compound & system & theory & remark & Ea,fwd [eV] \\
\hline
AsGaIn≡As• centre near the interface of Al2O3 on As-terminated In0.5Ga0.5As(001) & 1.4 Å into the In0.5Ga0.5As from interface 2, the lower As-terminated (001) face of In0.5Ga0.5As against Al2O3, total charge 0, reaction: among the atoms of As-H + HF, a step that breaks As-H, As-H and Al-F and forms As-F and H-H & r2SCAN+rVV10 & one path at one site in one model; a more direct path may be much lower; more than one step, with one saddle converged; not checked against measurements & 2.14 \\